Simulation summary

Formula	System	Theory	Remark	Result
two-step thermal ALD of TiSi2 on Si/Ti-terminated C54-TiSi2(131) (axes a < b < c) (Ti(N(CH3)2)4 pulse, then SiH4 pulse)	doses: 10 Pa for 2 s then 100 Pa for 10 s, with 5 s purges	a mean-field microkinetic model on optB88-vdW//rev-vdW-DF2 (worse than guessing on published processes)	this model missed its lab check; the model has no sink for the precursor's carbon, so any that stays limits growth; saturation is unsure, as dense layers rebuild the surface; no growth of TiSi2, with solid SiC favoured; that may be false, as this functional puts deposition too far uphill	net Si growth per cycle (100 °C) 0.00 atoms/nm²; net Ti growth per cycle (100 °C) 0.00 atoms/nm²; net Si growth per cycle (200 °C) 0.00 atoms/nm²; net Ti growth per cycle (200 °C) 0.00 atoms/nm²; net Si growth per cycle (300 °C) 0.00 atoms/nm²; net Ti growth per cycle (300 °C) 0.00 atoms/nm²
Ti5Si3 film grown by thermal ALD from sequential Ti(C6H6)2 and SiH3N(CH3)2 exposures, in that order, on Si/Ti-terminated Ti5Si3(0001)	doses: 10 Pa for 2 s then 100 Pa for 10 s, with 5 s purges	a mean-field microkinetic model on RPBE//rev-vdW-DF2 (worse than guessing on published processes)	this model missed its lab check; growth from the precursor alone may be false; the model has no sink for the precursor's carbon, so any that stays limits growth; no growth of Ti5Si3, with solid SiC favoured; that may be false, as this functional puts deposition too far uphill	net Si growth per cycle (400 °C) 0.00 atoms/nm²; net Ti growth per cycle (400 °C) 0.00 atoms/nm²